First-principles data

As2 B3 Sb1 (space group P-4m2) by GGA-PBEsol → volume 14.9 Å³/atom
BaSr3SbBr5 (space group Imm2), -2.4% biaxial strain in the (010) plane by r²SCAN → longest distance from Sb to its first shell of neighbours 3.375 Å, strain normal to the (010) plane 1.681 %
Mo2 Nb3 Ta2 (space group R-3m), fixed Nb3W2Mo2 cell by r²SCAN → density of states within about 0.2 eV of the Fermi level 0.874 states/eV per atom
Cd3 Mg1 Te4 (space group P3m1), uniaxial [1-100] strain of +2%, laterally clamped by MACE-MPA-0 (machine-learned potential) (remark: without LO-TO splitting) → top optical phonon 233 cm-1
Ga2 S1 Se3 Tl2 (space group R3m) by LDA → volume 25.4 Å³/atom
Pb4SnSe2Te3 (space group R3m), -1.5% biaxial strain in the (0001) plane by HSE → theoretical band gap 0.43 eV
Be1 Cu1 Ga1 Se3 (space group Cm) by PET-OMAD-S (machine-learned potential) (remark: without LO-TO splitting) → top optical phonon 513 cm-1
As2 Ga3 Hg3 Sb1 Te3 (space group Cm) by optB88-vdW (remark: doubtful: it includes the strain energy of another functional's geometry) → energy of mixing from HgGaSbTe and HgGaAsTe in the R3m structure -0.443 meV/atom
Ag2 Cu1 Pd6 Zn3 (space group P-1) by GGA-PBEsol → bulk modulus 162 GPa
Ir2Ni (space group P-3m1), -2% uniaxial strain along [11-20] by r²SCAN → lowest optical phonon at the zone centre (negative if imaginary) 94.05 cm⁻¹
Cd1 Sc1 Zr4 (space group Cmmm) by GGA-PBEsol → bulk modulus 85 GPa
As2 Os3 (space group P-3m1) by optB88-vdW → energy of formation 0.69 eV/atom
Os2 Sn1 Ti1 (space group Fm-3m) by LDA → bulk modulus 272 GPa
PdAg3 (space group Pm-3m) by LDA (remark: doubtful) → density of states within about 0.2 eV of the Fermi level 0.277 states/eV per atom
ZrRhAs (space group F-43m) by PET-OMAD-S+D3(BJ) (machine-learned potential) → volume 17.8 Å³/atom
AuAg2In (space group P4/mmm) by r²SCAN → elastic constant C13 86.79 GPa, elastic constant C33 120.3 GPa, elastic constant C44 30.52 GPa, Poisson's ratio (Hill average) 0.399
Hf1 Mg1 N2 (space group R-3m) by HSE → volume 11.2 Å³/atom
Ge2 Ti2 Y1 (space group I4/mmm) by PET-OMat-S (machine-learned potential) (remark: without LO-TO splitting) → top optical phonon 288 cm-1
B2 Nb4 O1 Sn1 (space group P-6m2) by HSE → bulk modulus 194 GPa
MgS (space group R3m) by GGA-PBEsol → shear modulus (Hill average) 18.07 GPa, Young's modulus (Hill average) 49.15 GPa, elastic constant C11 85.56 GPa, elastic constant C12 49.84 GPa, elastic constant C13 42.43 GPa
S2 Se1 Sn3 (space group C2/m) by r²SCAN → highest zone-centre vibration of the computed cell 197.1 cm⁻¹
Ba1 O8 Sr1 Te2 (space group R-3) by HSE → mean electron mass 0.50 m_e
Al4P2AsSb (space group Pmm2) by GGA-PBEsol → hole mass (harmonic mean over directions) 0.360 m_e, shear modulus (Hill average) 38.90 GPa, Young's modulus (Hill average) 99.09 GPa, Poisson's ratio (Hill average) 0.274, Vickers hardness (empirical estimate) 5.874 GPa
Pb4 S1 Se3 (space group P4/mmm) by GGA-PBEsol (remark: doubtful: the gap is so narrow that the bands may be crossed or inverted) → theoretical smallest direct gap 0.119 eV